| Compound | Symmetry | System | Theory | Remark | Result |
|---|---|---|---|---|---|
| BaGa2In2SrZn4 | Amm2 | on the lattice of BaSrMg4In2Ga2 | PBEsol | without LO-TO splitting | highest zone-center phonon frequency 150 cm⁻¹ |
| CdSn4Se5 | I4/m | - | PET-MAD-S 1.6 (machine-learned potential) | - | formation energy -0.46 eV per atom |
| LiSrCuClF5 | P1 | - | TM | - | net magnetic moment 0.22 μB per atom |
| AlAsGa3Sb3 | Pmm2 | - | SCAN0 | - | calculated band gap 1.53 eV |